Computed values

amorphous In2O3, In atom (bonded to 4 O; to 5 O without the defect; 3.42 Å from the defect) at an O vacancy (charge 0; the missing O was bonded to 3 In; nearest metals In at 1.5 Å, In at 2.0 Å, In at 2.3 Å, In at 3.4 Å and In at 3.6 Å) by r2SCAN (remark: not checked against measurements; a learned potential made the glass; it may ionize in a larger cell; with the core hole its sign may differ) => initial-state chemical shift of the In 1s binding energy from its mean in the defect-free film 0.27 eV, initial-state chemical shift of the In 1s XPS binding energy from the same atom's defect-free value -0.01 eV
non-crystalline In–Ga–Zn oxide with [In]:[Ga]:[Zn] = 2:1:2, O atom (bonded to 3 In and 1 Ga; 3.25 Å from the defect) at an O vacancy holding two H (charge +2; as one H on metal and a hydroxyl; the missing O was bonded to 1 In, 1 Ga and 2 Zn; nearest metals Zn at 1.8 Å, Zn at 2.0 Å, Ga at 2.2 Å, In at 2.9 Å and Zn at 3.3 Å) by r2SCAN (remark: such values missed their lab check; a learned potential made the glass) => ¹⁷O NMR quadrupolar coupling parameter C_Q 2.87 MHz, electric-field-gradient (EFG) asymmetry η 0.77
tungsten disilicide [I4/mmm, #139], C11b structure, (110)[11̄1] shear superimposed on a constant hydrostatic tensile stress of 2 GPa, other stress components relaxed, stress and strain relative to the hydrostatic state by r2SCAN => true shear stress at a shear strain of 1.4% 2.82 GPa, true shear stress at a shear strain of 3.5% 6.98 GPa, true shear stress at a shear strain of 7% 13.5 GPa, true shear stress at a shear strain of 10.5% 19.3 GPa, true shear stress at a shear strain of 14% 23.8 GPa, true shear stress at a shear strain of 17.5% 27.2 GPa
surface-bound Ta(C₂H₄)Cl₄ on aluminum-terminated Al₃Ta(110) by RPBE//rev-vdW-DF2 (remark: the same calculation in rev-vdW-DF2 missed its lab check) => E_form using solid Ta and CH₄, HCl and H₂ gases as references -1.45 eV
BN [F-43m], Frank partial of interstitial type, Burgers vector 1/3⟨111⟩, line along ⟨110⟩, fault plane (111), lowest core structure found, dipole array with cores 12 Å apart by dielectric-dependent r²SCAN hybrid on r²SCAN geometries (remark: not checked against measurements; the cell has little or no gap, so it may not be converged) => total energy per unit length of dislocation line, E_core + Eel + ESF, B/N core average 4.147 eV/Å
zinc-blende GaP [F-43m], vacancy of Ga next to a vacancy of P, charge -3, spin 1/2, about Cs symmetry, nucleus: P with 4 Ga at 2.35 to 2.39 Å, 2.39 Å from the atom with the most spin, mean of 2 alike by DD-PBE0 on HSE06 geometries => spin density integrated over the atom's Voronoi cell 0.058 electrons
the reaction SiH2N(C(CH3)(NCH3))(CH3)* → Me-amd* + SiH2* on Ru(10-11), Me-amd: N,N'-dimethylacetamidinate by harmonic transition-state theory on RPBE//rev-vdW-DF2 => decadic logarithm of the forward rate coefficient in s⁻¹ at 200 °C 7.9, decadic logarithm of the forward rate coefficient in s⁻¹ at 300 °C 8.9, decadic logarithm of the forward rate coefficient in s⁻¹ at 400 °C 9.5, log10 of the reverse rate coefficient in s⁻¹ per surface site at 300 °C, for unit coverages of the reacting species 2.8
gas-phase electron-impact dissociative ionization e + WSF₃ → WF₃⁺ + S + 2e by ωB97M-V//ωB97X-D3(BJ) (remark: not checked against measurements; a ground state's spin is unsure; spin-contaminated) => thermochemical reaction threshold ΔE(0 K) 13.20 eV
gas-phase dissociation Mg(NMe2)2⁻ → Mg(NMe2) + NMe2⁻ by ωB97M-V//ωB97X-D3(BJ) (remark: not checked against measurements) => dissociation energy (T = 0 K) 2.79 eV
monolayer SnTe (SnS type), at +4% biaxial strain, uniform polarization reversal at fixed lattice, s is the path length over all atoms by r²SCAN+rVV10 (remark: not checked against measurements) => polar displacement of the metal atoms along the armchair direction at s = 0.11 Å 0.35 Å, polar displacement of the metal atoms along the armchair direction at s = 0.24 Å 0.27 Å, polar displacement of the metal atoms along the armchair direction at s = 0.39 Å 0.16 Å, polar displacement of the metal atoms along the armchair direction at s = 0.47 Å 0.09 Å, polar displacement of the metal atoms along the armchair direction at s = 0.58 Å 0.00 Å
gaseous SeOBr2, name: dibromooxoselenium by ωB97X-D3(BJ) => Se–O distance 1.593 Å, centre-to-ligand Se–Br distance 2.342 Å, θ(Br–Se–Br) 97 degrees, bond angle ∠(Br–Se–O) 106 degrees
CHCHC adsorbed on I-precovered Rh(111) with 4.0 I atoms per nm², lateral cell area: 1.01 nm² by rev-vdW-DF2 (remark: this method missed its lab check on clean surfaces) => energy of formation from CH₄(g) and H₂(g) 3.70 eV, adsorption energy relative to that on the clean surface (positive = destabilized) 0.60 eV
isolated H⁰–Y⁰ atom pair, lowest-energy electronic state found by scalar-relativistic r²SCAN => energy of the next electron configuration found above the lowest at 0.05 Å separation 0.08 eV, energy of the next electron configuration found above the lowest at 0.07 Å separation 0.17 eV, energy of the next electron configuration found above the lowest at 0.1 Å separation 0.14 eV, energy of the next electron configuration found above the lowest at 0.125 Å separation 0.13 eV, energy of the next electron configuration found above the lowest at 0.15 Å separation 0.13 eV, energy of the next electron configuration found above the lowest at 0.2 Å separation 0.14 eV
isolated slab with 5 metal-atom layers built from bulk antipolar Pbca HfO₂ in the (100) orientation, indexed with a = 10.0 Å, b = 5.2 Å, c = 5.0 Å, no adsorbates by r²SCAN+rVV10 (remark: not checked against measurements) => γ_surf (mean of both faces) 2.45 J/m^2, total energy relative to the bulk m-phase (P21/c) 829.5 meV per cation, E_rel of the parent crystal (reference: bulk monoclinic P21/c) 24.0 meV per cation, absolute difference in E_vac between the top and bottom surfaces 0.23 eV
amorphous Al₂O₃ capped with amorphous HfO₂, Hf atom (bonded to 5 O at 1.95 to 2.26 Å; 2.1 Å from the defect's centre; 0.4 Å into the amorphous HfO2 from the interface) at an O vacancy (charge 0; 0.3 Å into the amorphous Al2O3 from the interface) in a stack by PBEsol ΔSCF on HSE06 geometries (remark: atoms' shifts narrowly missed their lab check; one small model of the interface; the frozen core made Hf's shifts 21% too large in test molecules) => ΔBE (Hf 4f, same atom, with defect minus without) -0.54 eV, Hf 4f binding-energy shift excluding final-state screening, vs. the same atom with no defect -0.23 eV, contribution of final-state screening to the hafnium 4f XPS shift compared with the same atom without the defect -0.31 eV
5-layer stack of WS2 in AbA BaB CbC BaB AbA stacking, site order: bottom to top, uppercase = anion by rev-vdW-DF2 with spin-orbit coupling (remark: not checked against measurements) => EC − E_vac,top at 0.53 of the Γ→K path -4.413 eV, proportion of the conduction-band-edge state localised in layer 1 from the bottom 4 %, proportion of the conduction-band-edge state localised in layer 2 from the bottom 23 %, proportion of the conduction-band-edge state localised in layer 3 from the bottom 45 %, proportion of the conduction-band-edge state localised in layer 4 from the bottom 23 %, proportion of the conduction-band-edge state localised in layer 5 from the bottom 4 %
CO adsorbed on TiN(111) terminated by a complete O layer on the sites of the next N layer, molecularly adsorbed at 1.08 per nm² by rev-vdW-DF2 (remark: not checked against measurements; an idealized termination) => binding energy to the surface (negative if bound) -0.11 eV
non-crystalline In–Ga–Zn oxide with [In]:[Ga]:[Zn] = 3:1:1, O atom (bonded to 3 In; 2.66 Å from the defect) at an O vacancy (charge 0; the missing O was bonded to 4 In; nearest metals In at 1.9 Å, In at 2.0 Å, In at 2.6 Å, In at 2.6 Å and In at 3.6 Å) by LAK on r²SCAN geometries (remark: such values missed their lab check; a learned potential made the glass) => ¹⁷O NMR quadrupolar coupling parameter C_Q 4.98 MHz
gaseous HfCp, name: (cyclopentadienyl)hafnium by PBE0-D3(BJ)//ωB97X-D3(BJ) (remark: not checked against measurements; a ground state's spin is unsure) => adiabatic ionisation energy 5.90 eV
gaseous TaF2, name: tantalum difluoride by ωB97X-D3(BJ) (remark: a ground state's spin is unsure) => centre-to-ligand Ta–F distance 1.890 Å, θ(F–Ta–F) 180 degrees
polar o-phase of HfO₂ (Pca2_1) with Sn substituting 3.12% of the cations and 1.56% of the O sites left vacant without charge compensation, cell relaxed to zero stress, single Hf₃₁SnO₆₃ SQS, lowest-energy polarization inversion path found with no imposed uniformity, 32 f.u. by HSE06 on r²SCAN+rVV10 geometries (remark: the saddle is unconfirmed) => calculated bandgap energy (at the transition state) 3.87 eV
amorphous SiO2 with 4.1 OH per nm², band of the Si-H stretch of SiH2 bonded to I and O (2 modes per cell) at the reacting site after the step O-H* + SiH2I2 → O-SiH2I* + HI, 1.5 nm² cell by rev-vdW-DF2 (remark: one small patch, and a learned potential made the glass; the product may have lower forms) => average length of the bonds undergoing the stretching vibration 1.485 Å
gas-phase reaction Sn(tBu)Cl3 → SnCl3 + tBu by ωB97M-V//PBE0-D3(BJ) => bond dissociation enthalpy at 298 K 256.9 kJ/mol, reaction Gibbs free energy at 298 K and 1 bar 196 kJ/mol, reaction Gibbs free energy at 500 K and 1 bar 153 kJ/mol, reaction Gibbs free energy at 700 K and 1 bar 111 kJ/mol
the aqueous cleavage of the Si-H bond of Si(OSiH3)2(SiH3)-H (a cluster model of silicon's native oxide) by HF2⁻, 3 further explicit waters, etchant at 1 mol/L, associative path by r²SCAN-D4/SMD//B3LYP-D4 (remark: this method missed its lab check; the change with temperature is unreliable; a lower path may exist) => per-bond log10 TST rate (rate in s⁻¹) for 1 M etchant at T = 80 °C -3.4